Computed values

## K2Au2ICl3 (Cm)
HSE results
me*: 0.48 m_e

## InMgRhTi (F-43m, #216)
GLLB-SC results
me*: 1.15 m_e

## MgP2 (Pna2_1, #33)
r²SCAN results
me*: 0.50 m_e

## In2O6ScY (P1, #1)
vdW-DF3-opt1 results
me*: 0.35 m_e

## InBiSb2O6 (Pc)
r2SCAN+D4 results
me*: 0.64 m_e

## Ga2Al2BP5 (R3m)
TASK results
me*: 0.21 m_e

## BiLaRb2S3Te (Pm, #6)
LDA results
remark: doubtful
me*: 0.25 m_e

## BKO2 (C2/m, #12)
LDA results
me*: 0.54 m_e

## Be2ZnCdSe4 (Pm)
TASK results
me*: 0.25 m_e

## GeO4Ti (I-4m2, #119), -2.4% (001) biaxial strain
r²SCAN results
remark: doubtful
me*: 1.14 m_e

## Au4Mg2S3Se5 (P1, #1)
r²SCAN results
me*: 0.96 m_e

## Pb2Rb2Se4Sr (C2/m, #12)
TASK results
me*: 0.43 m_e

## O6Ra2TaTl (Fm-3m, #225)
r2SCAN-L results
me*: 0.34 m_e

## CsLaO6Ti2 (C2/m, #12)
HSE results
remark: doubtful
me*: 1.15 m_e

## Gd3Rb2S6Tl (C2/m, #12)
HSE results
me*: 0.66 m_e

## AlIn2LaO6 (R-3, #148)
GGA-PBEsol results
me*: 0.38 m_e

## AuLaNaP (F-43m, #216)
GGA-PBEsol results
me*: 0.14 m_e

## Bi3K3S2Se3Te (Cm, #8)
r²SCAN results
me*: 0.22 m_e

## As2Ga5InP4 (P3m1, #156)
GGA-PBEsol results
me*: 0.06 m_e

## HgSnSe (P3m1)
HSE results
me*: 0.22 m_e

## Pb2S5SeZn4 (R3m, #160)
vdW-DF-cx results
me*: 0.72 m_e

## Cu2I4RbTl (I222, #23)
GGA-PBEsol results
me*: 2.45 m_e

## FrLuTe2 (P6_3/mmc, #194)
HISS results
me*: 0.41 m_e

## Bi2InO6Sc (R3, #146)
HLE17 results
me*: 0.77 m_e